Task: estimate the DFT-r2SCAN result for orthorhombic manganese titanium oxide MnTi₂O₄ (space group Pnnm, orthorhombic).
Answer: calculated energy gap 0.11 eV

Task: estimate the DFT-r2SCAN result for rhombohedral iridium bismuth sulfide Ir₆Bi₅S₂ (space group R-3m, rhombohedral).
Answer: calculated energy gap 0.00 eV